compound  system  functional  remark  result
missing As atom with added H near the Al2O3-on-As-terminated-In0.5Ga0.5As(001) interface  depth 1.1 Å in the In0.5Ga0.5As, upper As-terminated (001) face against Al2O3, interface 1  r²SCAN  one site in one model; not checked against measurements  reaction energy ΔE of passivation by atom exchange with H2 molecules, for a Fermi level in the middle of the In0.5Ga0.5As band gap (ΔE < 0 if exothermic) -0.54 eV
an O vacancy with added H near the interface of HfO2/SiO2 on Si(001) (model 2)  1.0 Å into the amorphous SiO2 from interface 1, the upper (001) face of Si against SiO2  HISS  one site in one model; not checked against measurements  ΔE_rxn for passivation (ref. molecular H2, E_F at Si midgap, neg. = exothermic) -0.03 eV
O dangling bond (backed by one Si) with added H near the interface of SiO2 on Si0.5Ge0.5(001) strained to Si  5.5 Å from interface 1 on the amorphous SiO2 side  HISS  one site in one model; a lower structure may be missing; the same calculation in HSE06 missed its lab check  reaction energy ΔE of passivation by atom exchange with H2 molecules, for a Fermi level in the middle of the Si0.5Ge0.5 band gap (ΔE < 0 if exothermic) -2.29 eV
O vacancy with added 2 H near the interface of SiO2 on Si(001) (model 2)  0.2 Å from interface 1 on the amorphous SiO2 side  r²SCAN  one site in one model; not checked against measurements  ΔE_rxn for passivation (ref. molecular H2, E_F at Si midgap, neg. = exothermic) -1.04 eV
Ga DB (N_3 back-bonds) with added H, Si3N4 on polar GaN, near-interface  depth 0.6 Å in the GaN, Ga-polar (0001) face against Si3N4, interface 1  HSE  one site in one model; a lower structure may be missing; not checked against measurements  reaction energy ΔE of passivation by atom exchange with H2 molecules, for a Fermi level in the middle of the GaN band gap (ΔE < 0 if exothermic) -0.17 eV
Si vacancy with added H near the interface of nitrided SiO2 on 4H-SiC(11-20)  interface 1, depth 2.2 Å on the 4H-SiC side  HSE  one site in one model; the defect moves or rebonds away from this site; includes a wider rearrangement of the stack; not checked against measurements  passivation energy (negative if exothermic) relative to molecular H2, for E_F at the 4H-SiC mid-gap -1.11 eV